Simulation summary

r²SCAN+D3(BJ) gives trigonal LaAl2LuO6 in P3m1, trigonal a wavenumber of the lowest-lying optical phonon at the Brillouin zone centre (negative if imaginary) of 50.36 cm-1, an orientationally averaged electronic relative permittivity ε_r,∞ of 3.919, a n_avg (long-wavelength limit, mean over directions) of 1.980 and a birefringence Δn (n_e − n_o) of -0.108.
r2SCAN predicts that MgBe2ZnS4 in P-42m (+2% biaxial strain in the (001) plane) has a wavenumber of the lowest-lying optical phonon at the Brillouin zone centre (negative if imaginary) of 118.5 cm-1.
r2SCAN gives rhombohedral CaB2TiO6 in R-3c, rhombohedral a wavenumber of the lowest-lying optical phonon at the Brillouin zone centre (negative if imaginary) of 68.18 cm-1.
PBEsol gives tetragonal ScRh2CuB in P4/mmm, tetragonal a wavenumber of the lowest-lying optical phonon at the Brillouin zone centre (negative if imaginary) of 55.41 cm-1.
HSE06 gives Rh5Zn in P4/mmm (+0.8% biaxial strain in the (001) plane) a wavenumber of the lowest-lying optical phonon at the Brillouin zone centre (negative if imaginary) of 90.04 cm-1.
r2SCAN gives Cd2Zr3O8 in C2/m (-2.4% uniaxial strain along [001]) a wavenumber of the lowest-lying optical phonon at the Brillouin zone centre (negative if imaginary) of 87.42 cm-1, an orientationally averaged electronic relative permittivity ε_r,∞ of 4.164 and a n_avg (long-wavelength limit, mean over directions) of 2.041.
PBEsol predicts that rhombohedral V3Fe5 in R32, rhombohedral (on the lattice of Mn3Fe5) has a wavenumber of the lowest-lying optical phonon at the Brillouin zone centre (negative if imaginary) of 164.4 cm-1.
PBEsol gives cubic Y2ZnIn in Fm-3m, cubic (+1% biaxial strain in the (110) plane) a wavenumber of the lowest-lying optical phonon at the Brillouin zone centre (negative if imaginary) of 100.7 cm-1.
LDA gives trigonal LiIrTe2 in P-3m1, trigonal (+4.5% shear strain between [11-20] and [1-100]) a wavenumber of the lowest-lying optical phonon at the Brillouin zone centre (negative if imaginary) of 145.2 cm-1.
SevenNet-l3i5 (machine-learned potential) gives cubic BeGaB in F-43m, cubic a wavenumber of the lowest-lying optical phonon at the Brillouin zone centre (negative if imaginary) of 339.9 cm-1.
PET-OMAD-S (machine-learned potential) gives tetragonal Ga7NSb6 in I-4m2, tetragonal (on the lattice of Ga7NAs6) a wavenumber of the lowest-lying optical phonon at the Brillouin zone centre (negative if imaginary) of -43.25 cm-1.
PBEsol gives orthorhombic SrIrZn in Imma, orthorhombic a wavenumber of the lowest-lying optical phonon at the Brillouin zone centre (negative if imaginary) of 40.05 cm-1.